Calculated properties

## BiSbSe3, sheet
WC results
remark: doubtful
ionization energy: 5.73 eV

## Sb2Ge2Se2S3 (space group P3m1)
r2SCAN+rVV10 results
hole mass (harmonic mean over directions): 0.175 m_e

## Cd2BaS3 (space group Cmmm), P = 1 GPa
PET-OMat-S (machine-learned potential) results
volume: 28.0 Å³ per atom

## ordered Cd0.8Hg0.2S0.4Te0.6 (space group Cm)
PBE results
formation energy: -0.42 eV per atom

## CO2 (carbon dioxide) (space group P6222), P = 6 GPa
AM05 results
remark: doubtful
hole mass (harmonic mean over directions): 1.678 m_e

## NiZr6Te2 (space group P-62m)
SevenNet-0 (machine-learned potential) results
volume: 21.4 Å³ per atom

## SiGe2N4 (space group R3m)
PBE results
theoretical band gap: 1.91 eV

## CuIrAs2I2 (space group P21/c), P = 4 GPa
PBE+D3(BJ) results
theoretical band gap: 0.00 eV